First-principles data

Q: What does PBEsol on HSE06 geometries give for Ni_B in boron nitride (BN) (space group #216) (charge -1, spin 1, about Cs symmetry, nucleus: B with 4 N at 1.50 to 1.59 Å, 2.54 Å from the atom with the most spin, mean of 2 alike)?
A: The isotropic hyperfine parameter a for ¹¹B is 2.85 MHz, the b(¹¹B) (A∥ = a + 2b) is 1.10 MHz, the C_Q(¹¹B) is -0.59 MHz and the local spin population from Voronoi analysis is 0.010 electrons.

Task: estimate the DD-PBE0 on HSE06 geometries result for a nearest-neighbor B_Ga–V_As pair in zinc-blende gallium arsenide (space group #216) (charge 0, spin 1/2, about Cs symmetry, nucleus: B with 3 As at 2.06 to 2.07 Å, part of the defect and with the most spin) (remark: this charge is never the stable one).
Answer: isotropic hyperfine parameter a for ¹¹B 103 MHz, b(¹¹B) (A∥ = a + 2b) 28.9 MHz, C_Q(¹¹B) 0.40 MHz and local spin population from Voronoi analysis 0.555 electrons

Task: estimate the PBEsol on HSE06 geometries result for a nearest-neighbor B_Mg–Li_Mg pair in rock-salt magnesium oxide (charge -1, spin 1/2, about Cs symmetry, nucleus: B with 3 O at 1.51 to 1.58 Å, 1 Li at 2.50 Å and 2 Mg at 2.51 Å, part of the defect and with the most spin).
Answer: isotropic hyperfine parameter a for ¹¹B 525 MHz, b(¹¹B) (A∥ = a + 2b) 29.2 MHz, C_Q(¹¹B) -0.63 MHz and local spin population from Voronoi analysis 0.524 electrons

Task: estimate the r²SCAN on HSE06 geometries result for a nearest-neighbor B_Al–O_N pair in wurtzite aluminum nitride (space group #186) (charge 0, spin 1/2, about Cs symmetry, nucleus: B with 3 N at 1.59 to 1.60 Å and 1 Al at 2.46 Å, part of the defect and with the most spin) (remark: in a test radical the isotropic part was over 25% off the all-electron value).
Answer: isotropic hyperfine parameter a for ¹¹B 147 MHz and b(¹¹B) (A∥ = a + 2b) 34.9 MHz

Task: estimate the DD-PBE0 on HSE06 geometries result for B on C's site next to B on Si's site in 3C-SiC (space group F-43m) (3C polytype, charge +1, spin 1/2, about Cs symmetry, nucleus: B with 3 Si at 1.93 to 1.99 Å, part of the defect and with the most spin) (remark: probably depends on the cell's size).
Answer: isotropic hyperfine parameter a for ¹¹B 1.87 MHz, b(¹¹B) (A∥ = a + 2b) 19.2 MHz, C_Q(¹¹B) 5.05 MHz and local spin population from Voronoi analysis 0.246 electrons

Q: What does DD-PBE0 on HSE06 geometries give for a nearest-neighbor B_Si–Zr_Si pair in low quartz (silica) (charge 0, spin 1/2, about C1 symmetry, nucleus: B with 4 O at 1.40 to 1.49 Å, part of the defect, 1.48 Å from the atom with the most spin)?
A: The isotropic hyperfine parameter a for ¹¹B is -25.5 MHz, the b(¹¹B) (A∥ = a + 2b) is -2.79 MHz, the C_Q(¹¹B) is 1.08 MHz and the local spin population from Voronoi analysis is -0.019 electrons.

Q: What does r²SCAN on HSE06 geometries give for a nearest-neighbor B_Ga–Be_Ga pair in alpha-gallium nitride (charge 0, spin 1/2, about Cs symmetry, nucleus: B with 4 N at 1.60 to 1.67 Å, part of the defect, 1.6 Å from the atom with the most spin) (remark: in a test radical the isotropic part was over 25% off the all-electron value)?
A: The isotropic hyperfine parameter a for ¹¹B is -25.2 MHz and the b(¹¹B) (A∥ = a + 2b) is 2.42 MHz.